Calculations on fcc Pd (uniaxially strained by +2.4% along [001], zero transverse strain) with r2SCAN yield a phonon-limited basal-plane resistivity at 300 K of 10.90 micro-ohm cm, a phonon-limited electrical resistivity ρc at 300 K of 10.69 micro-ohm cm, an electron-phonon coupling strength λ of 0.429 and a conduction-electron mean free path at 300 K of 7.101 nm. In experiments on unstrained Pd (fcc, Fm-3m), the resistivity is 10.8 μΩ cm (273 K) and the resistivity is 10.2 μΩ cm (298 K).
With PBEsol, we obtain for hcp Y (remark: doubtful) a phonon-limited basal-plane resistivity at 300 K of 70.69 micro-ohm cm, a phonon-limited electrical resistivity ρc at 300 K of 32.57 micro-ohm cm, an electron-phonon coupling strength λ of 0.667 and a conduction-electron mean free path at 300 K of 2.169 nm. As measured, it has a resistivity of 72 μΩ cm (α, hcp, in the basal plane, 298 K), a resistivity of 34.6 μΩ cm (hcp, along c, 300 K) and an electron–phonon coupling constant of 0.3 (α).